Computed values

We ran r2SCAN on PrCuGa2 (space group Cmmm) and found that its ρ is 7.23 g cm⁻³, its decomposition energy (negative if stable) is 31 meV atom⁻¹ and its density of states at the Fermi level is 0.58 per eV per atom.